DFT results

Within HSE06 hybrid DFT, a (11-20)-oriented film of Ca2Mg2Cu (roughly 8 angstroms thick, using the ordered phase's crystallographic axes, outermost calcium atoms replaced by strontium) is found to have a calculated VBM–CBM gap of 0.00 eV. The (10-10) surface of CrRh5 in P-62m (8.0 Å film) was studied in HSE12s, where its calculated VBM–CBM gap equals 0.00 eV. The (100) surface of HfAu5 in C2/m (film thickness 17.6 Å) was studied in GGA-PBEsol, where its calculated VBM–CBM gap equals 0.00 eV. The (100) surface of KAuTe2 in P4/mbm (film thickness 8.0 Å) was studied in DFT-LDA, where its calculated VBM–CBM gap equals 0.89 eV.